## m-hafnia, interstitial Cu atom paired with a Sc substitutional on Hf, charge -1, spin 1/2, about C1 symmetry, nucleus: Hf with 7 O at 2.08 to 2.26 Å and 1 Cu at 2.68 Å, 2.68 Å from the atom with the most spin
HSE results
remark: hardly checked against measurements for such a metal; this charge is never the stable one; the orbital term is left out, and may be large; the isotropic part lacks core polarization
smallest-magnitude principal value of the ¹⁷⁷Hf hyperfine tensor: 4.41 MHz
hafnium-177 hyperfine interaction tensor eigenvalue with the middle absolute value: -5.50 MHz
largest-magnitude principal value of the ¹⁷⁷Hf hyperfine tensor: -7.90 MHz

## ordered Hf₀.₅Zr₀.₅O₂ (Pc, no. 7), Y substitutional on Zr paired with a La substitutional on Zr, polar orthorhombic phase, Hf and Zr in alternate (001) planes, charge -1, spin 1/2, about C1 symmetry, nucleus: Hf with 7 O at 2.03 to 2.26 Å, 2.06 Å from the atom with the most spin
HSE results
remark: this charge is never the stable one; the isotropic part lacks core polarization
smallest-magnitude principal value of the ¹⁷⁷Hf hyperfine tensor: -25.0 MHz
hafnium-177 hyperfine interaction tensor eigenvalue with the middle absolute value: -25.2 MHz
largest-magnitude principal value of the ¹⁷⁷Hf hyperfine tensor: -27.5 MHz

## m-zirconium dioxide, Hf substitutional on Zr paired with a C substitutional on O, charge +3, spin 1/2, on the O site with 3 Zr at a mean 2.09 Å, about C1 symmetry, nucleus: Hf with 6 O at 2.03 to 2.30 Å and 1 C at 2.46 Å, part of the defect, 2.46 Å from the atom with the most spin
HSE results
remark: the isotropic part lacks core polarization
smallest-magnitude principal value of the ¹⁷⁷Hf hyperfine tensor: 56.0 MHz
hafnium-177 hyperfine interaction tensor eigenvalue with the middle absolute value: 56.4 MHz
largest-magnitude principal value of the ¹⁷⁷Hf hyperfine tensor: 76.0 MHz

## InGaZnO₄ (IGZO) (P2/m, no. 10), Li substitutional on Zn paired with a Hf substitutional on In, Ga and Zn ordered in rows, charge +1, spin 1/2, on the In site with 6 O at a mean 2.19 Å, about C1 symmetry, nucleus: Hf with 7 O at 2.05 to 2.36 Å, part of the defect, 4.34 Å from the atom with the most spin
HSE results
remark: the isotropic part lacks core polarization
smallest-magnitude principal value of the ¹⁷⁷Hf hyperfine tensor: -0.34 MHz
hafnium-177 hyperfine interaction tensor eigenvalue with the middle absolute value: -0.71 MHz
largest-magnitude principal value of the ¹⁷⁷Hf hyperfine tensor: -0.72 MHz

## HfSiO₄ (hafnium orthosilicate) (I4₁/amd, no. 141), Si-site vacancy paired with a Ti substitutional on Hf, charge -1, spin 1/2, about C2v symmetry, nucleus: Hf with 8 O at 2.10 to 2.26 Å, 4.78 Å from the atom with the most spin, mean of 2 alike
HSE results
remark: the isotropic part lacks core polarization
smallest-magnitude principal value of the ¹⁷⁷Hf hyperfine tensor: -0.67 MHz
hafnium-177 hyperfine interaction tensor eigenvalue with the middle absolute value: -0.68 MHz
largest-magnitude principal value of the ¹⁷⁷Hf hyperfine tensor: -0.78 MHz